DFT results

formula	symmetry	case	functional	remark	result
half-Heusler ThPtSn	-	-	r2SCAN meta-GGA	-	net magnetic moment μ 0.0 μB/atom
Sr<sub>3</sub>GeN<sub>3</sub>	R-3	-	r2SCAN meta-GGA	-	net magnetic moment μ 0.0 μB/atom
LiCuAl	P-3m1	(01-12) surface plane	r2SCAN meta-GGA	-	γ<sub>surf</sub> 1.0 J m⁻²
Li<sub>2</sub>MgPtTi<sub>2</sub>O<sub>8</sub>	P4<sub>3</sub>2<sub>1</sub>2	-	r2SCAN meta-GGA	-	formation energy from the elements -2.5 eV per atom
Sr<sub>3</sub>TeS<sub>2</sub>	Immm	(130) surface plane	r²SCAN+rVV10	-	γ<sub>surf</sub> 0.5 J m⁻²
HfV<sub>4</sub>O<sub>6</sub>	Pnma	-	r²SCAN+U	-	atomic volume 11 Å3/atom
InMoO<sub>4</sub>	Cmmm	-	r²SCAN+U	the magnetic order is undecided	net magnetic moment μ 0.2 μB/atom
KNa<sub>2</sub>CuGe<sub>3</sub>Si	Pmn2<sub>1</sub>	-	r2SCAN meta-GGA	-	net magnetic moment μ 0.0 μB/atom
Cu16Zn8Si7PoTe32	P-42m	-	HSEsol	-	calculated electronic band gap 1.0 eV
Li3Mn5Pt4Sn4	P-43m	-	r2SCAN meta-GGA	-	highest magnetic moment on any atom 4.12 μ_B; volume magnetization μ<sub>0M</sub> 0.59 T; spin polarization ratio at the Fermi energy (absolute value) 18 %; magnetic energy difference ΔE = E<sub>other</sub> − E<sub>FM</sub> (lowest-energy other order) -21 meV per magnetic atom
Nd<sub>6</sub>ThSe<sub>8</sub>	Fm-3m	-	r2SCAN meta-GGA	-	formation energy from the elements -2.1 eV per atom
Ni<sub>2</sub>MoO<sub>6</sub>	P4<sub>2</sub>/mnm	-	r²SCAN+U	-	formation energy from the elements -1.3 eV per atom
Li<sub>3</sub>Sr<sub>8</sub>Cu<sub>2</sub>Si<sub>4</sub>I<sub>2</sub>Cl<sub>3</sub>	R-3m	(0001) surface plane	r²SCAN+rVV10	-	E<sub>vac</sub> − E<sub>VBM</sub> 1.9 eV
NaAs	P2<sub>1</sub>/c	-	r²SCAN+rVV10	-	net magnetic moment μ 0.0 μB/atom
Gd<sub>8</sub>Si<sub>4</sub>O<sub>19</sub>	P2<sub>1</sub>	(100) surface plane	r2SCAN meta-GGA	may be polar	γ<sub>surf</sub> 0.8 J m⁻²
Li<sub>15</sub>Au<sub>17</sub>	Fm-3m	-	r2SCAN meta-GGA	-	calculated density 11.89 g/cm³; decomposition energy ΔE<sub>d</sub> (compound minus competing phases) 13 meV atom⁻¹; energy of cohesion 3.06 eV per atom; density of states at the Fermi level 0.19 per eV per atom